formula  symmetry  functional  remark  formation energy [eV per atom]
Hf2Nb3AlN6  Amm2, #38  SevenNet-0 (machine-learned potential)  -  -1.20
Sc6Ru3Pd2  Immm  SOGGA  -  -0.57
Hf5VC6  C2/m, #12  DFT-LDA  doubtful: it includes the strain energy of another functional's geometry  -0.91
CeIrGa3  I4mm, #107  r²SCAN  doubtful: it includes the strain energy of another functional's geometry  -0.70